ordered Cd$_{0.25}$Hg$_{0.5}$Zn$_{0.25}$S (P3m1, No. 156), (11$\bar{2}$0) surface, 4.0 Å film by r²SCAN -> EA 3.88 eV
Al$_{4}$CdAsP$_{3}$S (Pm, No. 6) by MS0 (remark: doubtful: it includes the strain energy of another functional's geometry) -> formation energy per atom -0.75 eV per atom
magnesium telluride (MgTe) (R$\bar{3}$m, No. 166), cadmium replacing magnesium, 1 in 14 by HSE06+D3(BJ) -> ΔE$_{sub}$ 1.01 eV
SnIn$_{3}$ (I4/mmm, No. 139), (100) surface, 9.4 Å film by optB88-vdW (remark: doubtful) -> electronic DOS in a window of about ±0.2 eV centered on the Fermi energy 0.569 states/eV per atom
Fe5Sn (C2/m), (110) surface, 14.2 Å film by r²SCAN -> work function Φ 3.76 eV
CuAu-ordered copper indium disulfide (P$\bar{4}$m2, No. 115), cobalt replacing indium, 1 in 8 by BEEF-vdW (remark: doubtful: the moment doesn't fit the electron count, so bands are partly filled on this k-mesh) -> total magnetization of the cell 2.888 μ_B, largest single-site spin moment (m$_{max}$) 2.132 μ_B
PdRu$_{3}$Sc$_{4}$ (P4/mmm, No. 123), copper replacing palladium, 1 in 4 by GGA-PBEsol -> ΔE$_{sub}$ 1.17 eV
WCo$_{2}$Si$_{2}$ (I4/mmm, No. 139) by optB88-vdW -> electronic DOS in a window of about ±0.4 eV centered on the Fermi energy 0.707 states/eV per atom
BiTi (P4/nmm, No. 129), nanosheet, 1 layer by DFT-LDA (remark: doubtful) -> work function Φ 4.56 eV
Ir$_{2}$Zr$_{2}$La (I4/mmm, No. 139), neutral zirconium vacancy, 25-atom cell by r²SCAN+SOC -> electronic DOS in a window of about ±0.4 eV centered on the Fermi energy 0.775 states/eV per atom
dilithium oxide (Li$_{2}$O) (Pnma, No. 62), (001) surface, 14.6 Å film by GGA-PBEsol -> E$_{surf}$ 0.68 J/m^2
AgNa$_{2}$PO$_{4}$ (I$\bar{4}$2m, No. 121), (100) surface, 12.1 Å film by HSEsol -> calculated band gap 2.14 eV